{"formula": "Sc2TeSe", "sg": "R3m", "xc": "PET-OMAD-S (machine-learned potential)", "arithmetic mean of the Voigt and Reuss shear moduli [GPa]": 47.50, "modulus of elasticity (Hill average) [GPa]": 118.3, "single-crystal elastic constant C11 [GPa]": 129.0, "single-crystal elastic constant C12 [GPa]": 33.80, "single-crystal elastic constant C13 [GPa]": 59.86, "single-crystal elastic constant C33 [GPa]": 137.4}
{"formula": "SnCs2GeCl2Br4", "sg": "Cm", "case": "superlattice with a 1 + 1 repeat", "xc": "MACE-MPA-0 (machine-learned potential)", "arithmetic mean of the Voigt and Reuss shear moduli [GPa]": 6.68, "modulus of elasticity (Hill average) [GPa]": 16.63, "isotropic Poisson ratio (VRH)": 0.244, "isotropic aggregate V_P [km s⁻¹]": 2.335, "polycrystalline transverse sound velocity [km s⁻¹]": 1.359, "Debye temperature Θ_D from the average sound velocity [K]": 132.5}
{"formula": "IrSnS", "sg": "P21/c", "xc": "PET-OMat-S (machine-learned potential)", "arithmetic mean of the Voigt and Reuss shear moduli [GPa]": 79.90, "modulus of elasticity (Hill average) [GPa]": 198.6, "Γ-point frequency of the computational cell's topmost phonon branch [cm^-1]": 407.4, "isotropic Poisson ratio (VRH)": 0.243, "isotropic aggregate V_P [km s⁻¹]": 4.884, "polycrystalline transverse sound velocity [km s⁻¹]": 2.845}
{"formula": "IrRu2Zr3", "sg": "P4/mmm", "xc": "SevenNet-0 (machine-learned potential)", "arithmetic mean of the Voigt and Reuss shear moduli [GPa]": 20.26, "modulus of elasticity (Hill average) [GPa]": 58.65, "single-crystal elastic constant C11 [GPa]": 196.4, "single-crystal elastic constant C12 [GPa]": 177.9, "single-crystal elastic constant C13 [GPa]": 180.6, "single-crystal elastic constant C33 [GPa]": 197.7}
{"formula": "wurtzite SiC", "experimental value": "SiC (phase not stated): shear modulus 169 GPa (296 K, listed among synthetic fibers), Young's modulus 400 GPa (fiber)", "xc": "PBEsol+D3(BJ)", "arithmetic mean of the Voigt and Reuss shear moduli [GPa]": 185.3, "modulus of elasticity (Hill average) [GPa]": 435.8, "single-crystal elastic constant C11 [GPa]": 506.3, "single-crystal elastic constant C12 [GPa]": 113.8, "single-crystal elastic constant C13 [GPa]": 55.60, "single-crystal elastic constant C33 [GPa]": 556.2}
{"formula": "CdZnK2F6", "sg": "P4/mmm", "case": "superlattice with a 1 + 1 repeat", "xc": "SevenNet-0 (machine-learned potential)", "arithmetic mean of the Voigt and Reuss shear moduli [GPa]": 23.98, "modulus of elasticity (Hill average) [GPa]": 63.32, "isotropic Poisson ratio (VRH)": 0.320, "isotropic aggregate V_P [km s⁻¹]": 4.879, "polycrystalline transverse sound velocity [km s⁻¹]": 2.508, "Debye temperature Θ_D from the average sound velocity [K]": 331.1}
{"formula": "PtPdV6", "sg": "Pm-3", "case": "superlattice with a 1 + 1 repeat", "xc": "PET-OMAD-S (machine-learned potential)", "arithmetic mean of the Voigt and Reuss shear moduli [GPa]": 94.31, "modulus of elasticity (Hill average) [GPa]": 246.7, "Γ-point frequency of the computational cell's topmost phonon branch [cm^-1]": 287.7, "isotropic Poisson ratio (VRH)": 0.308, "isotropic aggregate V_P [km s⁻¹]": 6.012, "polycrystalline transverse sound velocity [km s⁻¹]": 3.166}
{"formula": "VMn2Si", "sg": "F-43m", "xc": "SevenNet-0 (machine-learned potential)", "arithmetic mean of the Voigt and Reuss shear moduli [GPa]": 26.90, "modulus of elasticity (Hill average) [GPa]": 77.12, "single-crystal elastic constant C11 [GPa]": 217.0, "single-crystal elastic constant C12 [GPa]": 182.3, "single-crystal elastic constant C44 [GPa]": 36.11, "isotropic Poisson ratio (VRH)": 0.434}
{"formula": "CoIrWMo", "sg": "P4/mmm", "case": "superlattice with a 1 + 1 repeat", "xc": "PET-OMat-S (machine-learned potential)", "arithmetic mean of the Voigt and Reuss shear moduli [GPa]": 132.0, "modulus of elasticity (Hill average) [GPa]": 342.6, "single-crystal elastic constant C11 [GPa]": 366.0, "single-crystal elastic constant C12 [GPa]": 258.8, "single-crystal elastic constant C13 [GPa]": 209.4, "single-crystal elastic constant C33 [GPa]": 457.1}
{"formula": "ZnCdSe2", "sg": "R3m", "case": "1 + 1 superlattice", "xc": "Stillinger-Weber (force field)", "arithmetic mean of the Voigt and Reuss shear moduli [GPa]": 30.04, "modulus of elasticity (Hill average) [GPa]": 77.28, "isotropic Poisson ratio (VRH)": 0.286, "isotropic aggregate V_P [km s⁻¹]": 4.248, "polycrystalline transverse sound velocity [km s⁻¹]": 2.325, "Debye temperature Θ_D from the average sound velocity [K]": 263.7}
{"formula": "InZrHfN", "sg": "P2/m", "case": "superlattice with a 1 + 1 repeat", "xc": "MACE-MPA-0 (machine-learned potential)", "arithmetic mean of the Voigt and Reuss shear moduli [GPa]": 63.24, "modulus of elasticity (Hill average) [GPa]": 164.1, "isotropic Poisson ratio (VRH)": 0.297, "isotropic aggregate V_P [km s⁻¹]": 4.772, "polycrystalline transverse sound velocity [km s⁻¹]": 2.564, "Debye temperature Θ_D from the average sound velocity [K]": 330.2}
{"formula": "PtCoMoFe", "sg": "P4/nmm", "case": "superlattice with a 1 + 1 repeat", "xc": "PET-OMat-S (machine-learned potential)", "arithmetic mean of the Voigt and Reuss shear moduli [GPa]": 89.66, "modulus of elasticity (Hill average) [GPa]": 232.5, "isotropic Poisson ratio (VRH)": 0.297, "isotropic aggregate V_P [km s⁻¹]": 4.975, "polycrystalline transverse sound velocity [km s⁻¹]": 2.675, "Debye temperature Θ_D from the average sound velocity [K]": 373.9}
{"formula": "wurtzite CdSe", "sg": "P63mc", "experimental value": "shear modulus 15.3 GPa, Young's modulus 42 GPa, C11 70.46 GPa (hexagonal, single crystal, 298 K), C12 45.2 GPa (single crystal, 298 K), C13 39.3 GPa (hexagonal, single crystal, constant electric field), C33 83.6 GPa (single crystal, 298 K)", "xc": "PBEsol", "arithmetic mean of the Voigt and Reuss shear moduli [GPa]": 14.81, "modulus of elasticity (Hill average) [GPa]": 40.58, "single-crystal elastic constant C11 [GPa]": 72.97, "single-crystal elastic constant C12 [GPa]": 44.55, "single-crystal elastic constant C13 [GPa]": 38.03, "single-crystal elastic constant C33 [GPa]": 82.51}
{"formula": "Cu3CoCd2Mg2", "sg": "P4/mmm", "case": "superlattice with a 2 + 2 repeat", "xc": "LDA", "remark": "doubtful", "arithmetic mean of the Voigt and Reuss shear moduli [GPa]": 34.84, "modulus of elasticity (Hill average) [GPa]": 94.27, "single-crystal elastic constant C11 [GPa]": 192.7, "single-crystal elastic constant C12 [GPa]": 26.62, "single-crystal elastic constant C13 [GPa]": 99.01, "single-crystal elastic constant C33 [GPa]": 128.0}
{"formula": "WMo", "sg": "P4/mmm", "case": "superlattice with a 3 + 3 repeat", "xc": "r2SCAN", "remark": "doubtful: differences from other cells or methods may come from unequal k-meshes, smearings or other settings", "arithmetic mean of the Voigt and Reuss shear moduli [GPa]": 133.8, "modulus of elasticity (Hill average) [GPa]": 348.8}
{"formula": "Hf2TeSe", "sg": "Pmc21", "xc": "MACE-MPA-0 (machine-learned potential)", "remark": "doubtful: it relaxed to a cell whose proportions differ from the given one's by over 8%", "arithmetic mean of the Voigt and Reuss shear moduli [GPa]": 36.20, "modulus of elasticity (Hill average) [GPa]": 96.02, "Γ-point frequency of the computational cell's topmost phonon branch [cm^-1]": 166.5, "isotropic Poisson ratio (VRH)": 0.326, "isotropic aggregate V_P [km s⁻¹]": 3.634, "polycrystalline transverse sound velocity [km s⁻¹]": 1.846}